Relaxed structures from a DFT study of W on Si's site at the Si core of the 90° Shockley partial in SiC (F-43m)

They can include metastable forms and reference structures, such as a clean host or a free molecule. Learned potentials proposed many of the starting structures, and made any amorphous part.

The defect in the dipole's cell (C288Si287W), relaxed in r2SCAN:
576
Lattice="15.0888 -15.1411 0.0158 16.9147 15.1411 -0.0209 0 0 12.3218" pbc="T T T"
C 15.712 -12.928 0.012
Si 17.46 -12.285 0.015
C 12.054 -10.419 0.012
C 17.396 -10.398 0.009
Si 13.837 -9.783 0.011
C 8.44 -7.888 0.018
C 13.823 -7.889 0.006
C 20.925 -5.378 0.004
Si 22.698 -4.783 0.02
Si 6.606 -4.692 0.014
C 22.751 -2.898 0.021
C 27.846 -2.915 0.008
C 6.543 -2.793 0.011
Si 2.88 -2.194 0.015
C 2.624 -0.307 0.036
Si 0.816 0.321 0.007
Si 6.086 0.375 0.036
C 16.278 2.218 -0.006
C 27.268 2.156 0.006
Si 29.045 2.826 -0.004
C 18.155 4.739 -0.002
C 23.547 4.68 0.029
C 12.87 4.781 0
Si 25.35 5.326 0.005
Si 14.632 5.389 -0.001
Si 19.951 5.358 0.003
C 9.34 7.247 -0.004
C 14.638 7.265 0.004
C 19.968 7.257 0.002
Si 11.104 7.857 0.018
Si 16.402 7.894 -0.001
Si 21.757 7.889 0.008
C 11.081 9.719 0.046
C 16.366 9.78 -0.004
C 21.735 9.794 -0.002
Si 12.827 10.358 0.005
Si 18.13 10.413 -0.006
C 18.035 12.301 -0.013
Si 14.472 12.908 -0.016
W 11.142 0.406 0.144
Si 23.543 2.755 0.065
Si 24.522 -2.322 0.169
C 25.056 -0.499 0.606
Si 8.877 0.549 1.225
C 26.59 -0.493 1.317
C 13.054 -12.937 1.548
C 14.739 -10.409 1.55
C 20.031 -10.364 1.533
Si 16.506 -9.772 1.549
C 11.128 -7.895 1.548
C 16.49 -7.885 1.545
C 21.775 -7.877 1.538
Si 12.929 -7.264 1.547
Si 23.545 -7.289 1.549
Si 18.26 -7.25 1.543
C 12.962 -5.364 1.546
C 18.29 -5.368 1.54
Si 20.064 -4.751 1.543
Si 9.351 -4.692 1.518
Si 14.766 -4.733 1.543
C 20.146 -2.867 1.536
C 9.386 -2.779 1.47
C 14.869 -2.839 1.542
Si 11.279 -2.249 1.534
Si 16.689 -2.203 1.533
C 22.17 -0.38 1.486
C 16.932 -0.315 1.52
Si 18.759 0.314 1.494
Si 30.176 0.311 1.513
Si 13.496 0.387 1.511
C 3.262 2.229 1.537
C 18.959 2.202 1.524
C 8.418 2.342 1.496
C 13.653 2.261 1.537
Si 20.793 2.805 1.531
Si 4.982 2.908 1.523
Si 15.432 2.871 1.535
Si 10.17 2.951 1.529
C 20.845 4.709 1.542
C 26.243 4.662 1.54
C 10.216 4.806 1.546
C 15.5 4.752 1.538
Si 6.697 5.407 1.511
Si 11.986 5.387 1.542
Si 17.277 5.377 1.538
C 17.293 7.266 1.54
Si 13.747 7.878 1.545
Si 19.073 7.895 1.54
C 13.714 9.754 1.548
C 19.043 9.791 1.537
Si 15.464 10.398 1.537
Si 20.823 10.433 1.537
C 15.373 12.283 1.525
Si 17.112 12.931 1.526
C 16.891 14.821 1.521
Si 14.816 -12.298 1.553
Si 11.131 -9.81 1.553
Si 7.539 -7.241 1.56
C 23.541 -5.441 1.557
C 7.54 -5.314 1.551
Si 25.291 -4.835 1.624
C 3.831 -2.81 1.558
Si 21.922 -2.27 1.551
Si 26.965 -2.328 1.555
Si 5.618 -2.142 1.572
C 5.35 -0.254 1.619
Si 3.489 0.345 1.567
Si 26.269 2.724 1.553
Si 22.652 5.326 1.567
C 11.988 7.25 1.555
C 22.663 7.247 1.55
C 25.262 -2.993 1.714
C 11.741 -0.432 1.737
C 24.383 2.106 1.656
Si 23.919 0.232 1.868
C 9.079 -0.292 2.945
Si 8.586 -2.119 3.037
C 29.28 -0.336 3.013
Si 21.338 0.27 3.015
Si 27.403 0.264 2.965
Si 7.565 2.963 3.031
C 15.716 -12.928 3.092
Si 17.465 -12.287 3.096
C 12.051 -10.427 3.09
C 17.395 -10.403 3.089
Si 13.835 -9.788 3.089
Si 19.149 -9.758 3.083
C 8.439 -7.892 3.098
C 13.824 -7.894 3.086
C 19.13 -7.886 3.082
Si 15.607 -7.259 3.084
Si 20.894 -7.27 3.08
Si 10.234 -7.245 3.087
C 15.643 -5.368 3.08
C 20.901 -5.413 3.083
C 10.252 -5.323 3.077
Si 22.667 -4.843 3.09
Si 12.077 -4.733 3.093
Si 17.428 -4.735 3.079
Si 6.648 -4.645 3.097
C 22.674 -3.017 3.087
C 27.848 -2.901 3.103
C 12.151 -2.846 3.103
C 17.53 -2.847 3.073
C 6.642 -2.677 3.098
Si 2.87 -2.197 3.091
Si 14.002 -2.193 3.075
Si 19.322 -2.222 3.072
C 2.629 -0.306 3.091
C 14.261 -0.297 3.081
C 19.544 -0.334 3.051
Si 0.826 0.322 3.073
Si 10.825 0.347 3.142
Si 16.092 0.331 3.07
C 11.013 2.236 3.057
C 16.281 2.218 3.071
C 21.656 2.157 3.094
C 27.244 2.161 3.066
C 5.814 2.356 3.079
Si 18.084 2.844 3.069
Si 29.034 2.815 3.062
Si 12.787 2.868 3.075
C 12.844 4.744 3.082
C 18.158 4.738 3.076
C 23.544 4.678 3.129
C 7.574 4.815 3.052
Si 25.35 5.322 3.088
Si 9.339 5.409 3.076
Si 14.618 5.369 3.078
Si 19.955 5.359 3.081
C 14.628 7.25 3.084
C 9.336 7.261 3.084
C 19.976 7.264 3.08
Si 11.106 7.852 3.1
Si 16.396 7.886 3.08
Si 21.769 7.902 3.086
C 11.09 9.704 3.129
C 16.361 9.773 3.077
C 21.76 9.826 3.078
Si 12.826 10.361 3.094
Si 18.125 10.408 3.075
C 18.028 12.297 3.066
Si 14.466 12.917 3.057
Si 6.012 0.507 3.224
Si 23.531 2.756 3.185
Si 24.355 -2.346 3.266
C 23.843 -0.512 3.73
Si 8.092 0.512 4.277
C 22.303 -0.5 4.401
C 26.734 -0.38 4.549
C 13.039 -12.941 4.625
Si 14.81 -12.304 4.63
C 14.735 -10.414 4.63
C 20.027 -10.36 4.635
Si 11.15 -9.788 4.632
Si 16.503 -9.776 4.629
C 11.14 -7.883 4.626
C 16.488 -7.889 4.625
C 21.774 -7.873 4.623
Si 12.937 -7.261 4.627
Si 18.257 -7.254 4.622
Si 23.544 -7.277 4.638
Si 7.542 -7.238 4.638
C 12.973 -5.369 4.624
C 18.285 -5.375 4.62
C 23.542 -5.423 4.644
C 7.547 -5.307 4.636
Si 20.058 -4.764 4.62
Si 9.362 -4.674 4.627
Si 14.772 -4.732 4.618
C 20.133 -2.891 4.616
C 3.807 -2.833 4.627
C 14.876 -2.838 4.609
C 9.397 -2.746 4.628
Si 21.904 -2.326 4.608
Si 26.959 -2.271 4.633
Si 16.691 -2.203 4.611
Si 5.573 -2.148 4.634
C 16.928 -0.316 4.606
Si 13.426 0.344 4.638
Si 18.736 0.317 4.594
Si 30.155 0.308 4.573
C 3.251 2.229 4.628
C 13.632 2.225 4.615
C 18.945 2.207 4.612
C 8.434 2.325 4.558
Si 20.773 2.82 4.618
Si 26.339 2.804 4.638
Si 4.973 2.912 4.628
Si 10.191 2.908 4.599
Si 15.419 2.851 4.611
C 15.491 4.738 4.618
C 20.838 4.72 4.626
C 26.279 4.707 4.623
C 10.213 4.772 4.608
Si 22.646 5.339 4.649
Si 6.694 5.409 4.599
Si 11.981 5.377 4.624
Si 17.273 5.367 4.617
C 11.985 7.241 4.637
C 17.288 7.257 4.619
C 22.662 7.256 4.631
Si 13.746 7.871 4.626
Si 19.068 7.887 4.62
C 13.716 9.745 4.627
C 19.036 9.78 4.615
Si 15.462 10.398 4.616
Si 20.814 10.42 4.616
C 15.371 12.287 4.604
Si 17.112 12.932 4.604
C 16.892 14.824 4.587
Si 25.299 -4.823 4.683
C 25.277 -2.972 4.739
Si 11.288 -2.167 4.651
C 5.163 -0.284 4.69
C 11.57 -0.274 4.71
Si 3.419 0.335 4.652
C 24.557 2.14 4.741
Si 24.988 0.259 4.953
C 7.818 -0.286 5.979
Si 21.511 0.261 6.044
Si 19.333 -2.219 6.147
Si 8.317 -2.142 6.1
C 14.296 -0.314 6.147
C 19.631 -0.336 6.094
C 29.363 -0.34 6.129
Si 16.092 0.325 6.141
Si 27.568 0.262 6.083
C 21.689 2.159 6.135
Si 7.584 2.94 6.108
C 7.575 4.795 6.131
Si 9.341 5.392 6.147
C 18.031 12.298 6.149
Si 14.472 12.908 6.145
C 15.709 -12.929 6.174
Si 17.456 -12.286 6.177
C 12.055 -10.42 6.173
C 17.393 -10.398 6.171
Si 13.838 -9.785 6.172
Si 19.145 -9.741 6.166
C 8.442 -7.885 6.179
C 13.825 -7.893 6.168
C 19.134 -7.867 6.164
Si 15.607 -7.257 6.165
Si 10.241 -7.248 6.166
Si 20.903 -7.249 6.162
C 15.643 -5.364 6.161
C 20.924 -5.376 6.165
C 10.272 -5.336 6.153
Si 22.697 -4.782 6.181
Si 6.599 -4.698 6.175
Si 12.091 -4.727 6.159
Si 17.43 -4.733 6.159
C 22.75 -2.897 6.182
C 27.845 -2.915 6.169
C 6.523 -2.806 6.171
C 12.196 -2.835 6.154
C 17.534 -2.843 6.153
Si 2.875 -2.196 6.176
Si 14.031 -2.199 6.153
C 2.618 -0.309 6.2
Si 0.813 0.32 6.17
Si 6.046 0.361 6.189
C 16.276 2.214 6.152
C 27.268 2.156 6.168
C 5.872 2.257 6.151
C 11.069 2.348 6.15
Si 18.078 2.845 6.151
Si 23.543 2.756 6.225
Si 29.045 2.826 6.157
Si 12.822 2.902 6.156
C 18.152 4.735 6.159
C 23.548 4.681 6.19
C 12.865 4.768 6.163
Si 25.351 5.328 6.167
Si 14.628 5.381 6.161
Si 19.949 5.355 6.164
C 9.337 7.246 6.157
C 14.635 7.258 6.165
C 19.965 7.254 6.163
Si 11.102 7.856 6.179
Si 16.399 7.89 6.16
Si 21.755 7.886 6.168
C 11.08 9.718 6.207
C 16.363 9.776 6.157
C 21.73 9.788 6.159
Si 12.827 10.357 6.166
Si 18.127 10.409 6.155
Si 24.521 -2.321 6.33
Si 10.909 0.503 6.293
C 25.056 -0.499 6.767
Si 8.809 0.51 7.332
C 26.59 -0.493 7.478
C 9.41 -2.738 7.611
C 22.169 -0.379 7.647
C 8.446 2.324 7.631
C 13.054 -12.938 7.71
Si 14.816 -12.299 7.715
C 14.739 -10.41 7.712
C 20.029 -10.366 7.694
Si 11.132 -9.809 7.714
Si 16.506 -9.772 7.711
C 11.131 -7.894 7.709
C 16.49 -7.885 7.706
C 21.773 -7.877 7.698
Si 12.932 -7.264 7.706
Si 23.543 -7.287 7.708
Si 7.544 -7.234 7.721
Si 18.26 -7.249 7.705
C 12.969 -5.367 7.702
C 18.289 -5.366 7.702
C 23.54 -5.44 7.717
C 7.55 -5.301 7.71
Si 9.367 -4.668 7.67
Si 14.771 -4.732 7.701
Si 20.064 -4.75 7.704
C 20.145 -2.866 7.697
C 3.826 -2.814 7.72
C 14.878 -2.838 7.699
Si 21.921 -2.269 7.712
Si 26.965 -2.328 7.716
Si 11.34 -2.163 7.677
Si 16.695 -2.202 7.692
Si 5.61 -2.146 7.734
C 11.766 -0.308 7.714
C 16.942 -0.316 7.674
Si 3.483 0.343 7.733
Si 13.506 0.329 7.701
Si 18.763 0.313 7.651
Si 30.176 0.31 7.676
C 3.26 2.228 7.699
C 13.646 2.221 7.695
C 18.96 2.202 7.684
Si 26.269 2.725 7.714
Si 20.794 2.806 7.692
Si 4.981 2.904 7.683
Si 15.424 2.853 7.696
Si 10.198 2.951 7.682
C 15.494 4.74 7.7
C 20.846 4.711 7.702
C 26.243 4.663 7.701
C 10.218 4.8 7.696
Si 22.654 5.328 7.728
Si 6.694 5.408 7.67
Si 11.988 5.385 7.703
Si 17.274 5.371 7.699
C 11.987 7.248 7.716
C 17.29 7.261 7.701
C 22.667 7.251 7.711
Si 13.747 7.876 7.707
Si 19.071 7.892 7.701
C 13.713 9.752 7.709
C 19.041 9.788 7.698
Si 15.463 10.397 7.698
Si 20.821 10.43 7.698
C 15.372 12.282 7.687
Si 17.111 12.93 7.688
C 16.892 14.821 7.685
Si 25.29 -4.835 7.785
C 5.338 -0.258 7.786
C 24.383 2.107 7.817
C 25.262 -2.992 7.875
Si 23.918 0.233 8.029
C 9.097 -0.28 9.052
Si 27.403 0.264 9.126
Si 19.149 -9.759 9.245
C 13.824 -7.893 9.247
C 19.13 -7.886 9.244
Si 15.607 -7.258 9.246
Si 20.893 -7.27 9.241
Si 10.236 -7.239 9.245
C 15.643 -5.367 9.242
C 20.901 -5.413 9.244
C 10.256 -5.313 9.231
Si 12.082 -4.724 9.237
Si 17.428 -4.733 9.241
C 22.673 -3.016 9.248
C 12.168 -2.836 9.236
C 17.53 -2.845 9.236
Si 14.022 -2.194 9.24
Si 19.322 -2.22 9.234
Si 8.601 -2.109 9.183
C 14.318 -0.308 9.246
C 19.545 -0.332 9.212
C 29.28 -0.336 9.175
Si 0.829 0.322 9.238
Si 10.873 0.336 9.193
Si 16.116 0.327 9.231
Si 21.339 0.271 9.177
C 11.012 2.234 9.216
C 16.286 2.216 9.233
C 27.244 2.162 9.227
C 5.822 2.35 9.234
Si 18.087 2.845 9.23
Si 29.034 2.816 9.224
Si 12.789 2.86 9.231
Si 7.573 2.955 9.177
C 12.845 4.74 9.24
C 18.159 4.739 9.237
C 7.577 4.809 9.203
Si 25.351 5.325 9.248
Si 9.339 5.412 9.228
Si 14.618 5.367 9.24
Si 19.956 5.36 9.242
C 14.629 7.249 9.244
C 9.335 7.262 9.239
C 19.977 7.266 9.241
Si 16.396 7.885 9.241
Si 21.771 7.905 9.247
C 16.361 9.773 9.238
C 21.763 9.829 9.238
Si 18.126 10.408 9.236
C 18.029 12.297 9.229
Si 14.466 12.917 9.219
C 15.718 -12.928 9.254
Si 17.467 -12.287 9.258
C 12.051 -10.426 9.251
C 17.396 -10.402 9.251
Si 13.835 -9.787 9.25
C 8.441 -7.888 9.258
Si 22.667 -4.842 9.251
Si 6.653 -4.64 9.256
C 27.848 -2.901 9.263
C 6.649 -2.672 9.255
Si 2.872 -2.197 9.255
C 2.634 -0.306 9.26
C 21.657 2.158 9.255
Si 23.532 2.757 9.346
C 23.545 4.68 9.29
Si 11.106 7.853 9.261
C 11.09 9.704 9.289
Si 12.826 10.361 9.255
Si 24.355 -2.346 9.427
Si 6.027 0.501 9.385
C 23.843 -0.512 9.891
Si 8.134 0.518 10.421
C 22.302 -0.5 10.563
C 26.734 -0.38 10.71
C 11.654 -0.348 10.698
Si 30.155 0.308 10.734
C 8.427 2.334 10.71
Si 10.171 2.924 10.74
C 16.892 14.824 10.749
C 13.04 -12.941 10.786
Si 14.81 -12.303 10.792
C 14.735 -10.413 10.792
C 20.031 -10.361 10.794
Si 11.149 -9.787 10.792
Si 16.504 -9.775 10.79
C 11.139 -7.88 10.785
C 16.487 -7.888 10.787
C 21.777 -7.876 10.782
Si 12.935 -7.257 10.785
Si 18.257 -7.253 10.783
Si 23.546 -7.279 10.797
Si 7.542 -7.237 10.799
C 12.969 -5.362 10.779
C 18.284 -5.374 10.782
C 23.543 -5.425 10.804
C 7.548 -5.306 10.795
Si 20.058 -4.764 10.782
Si 25.3 -4.823 10.844
Si 9.361 -4.675 10.783
Si 14.77 -4.732 10.781
C 20.132 -2.89 10.778
C 3.816 -2.828 10.789
C 14.877 -2.841 10.779
C 9.401 -2.75 10.776
Si 21.904 -2.326 10.77
Si 26.959 -2.271 10.793
Si 11.289 -2.196 10.786
Si 16.692 -2.201 10.777
Si 5.588 -2.144 10.797
C 16.939 -0.315 10.773
Si 3.437 0.337 10.818
Si 18.742 0.319 10.759
Si 13.483 0.358 10.779
C 3.258 2.229 10.788
C 13.644 2.237 10.774
C 18.948 2.208 10.774
Si 20.775 2.821 10.78
Si 26.339 2.804 10.799
Si 4.981 2.911 10.786
Si 15.427 2.859 10.773
C 15.497 4.745 10.779
C 20.839 4.721 10.787
C 26.279 4.708 10.784
C 10.213 4.786 10.758
Si 22.646 5.34 10.81
Si 6.699 5.405 10.757
Si 11.984 5.379 10.782
Si 17.277 5.371 10.778
C 11.986 7.244 10.796
C 17.291 7.261 10.78
C 22.663 7.258 10.792
Si 13.748 7.873 10.786
Si 19.071 7.89 10.781
C 13.717 9.746 10.788
C 19.04 9.784 10.776
Si 15.463 10.399 10.777
Si 20.819 10.424 10.777
C 15.371 12.288 10.765
Si 17.113 12.932 10.766
C 25.277 -2.972 10.9
C 5.194 -0.28 10.862
C 24.557 2.141 10.902
Si 24.988 0.259 11.114
C 7.905 -0.257 12.158
Si 21.511 0.261 12.207
Si 27.568 0.263 12.244
Si 19.148 -9.741 12.326
C 19.136 -7.868 12.324
Si 10.238 -7.25 12.327
Si 15.606 -7.256 12.327
Si 20.905 -7.251 12.322
C 15.641 -5.364 12.324
C 10.265 -5.34 12.315
Si 12.086 -4.733 12.32
Si 17.428 -4.733 12.322
C 12.183 -2.84 12.316
C 17.532 -2.843 12.318
Si 14.025 -2.202 12.32
Si 19.333 -2.219 12.31
Si 8.349 -2.128 12.266
C 14.303 -0.321 12.312
C 19.631 -0.336 12.26
C 29.362 -0.339 12.289
Si 16.098 0.327 12.306
C 21.688 2.158 12.297
C 5.875 2.263 12.313
C 11.024 2.426 12.304
Si 18.08 2.848 12.312
Si 7.586 2.943 12.275
Si 12.811 2.911 12.312
C 7.58 4.798 12.291
Si 9.346 5.392 12.309
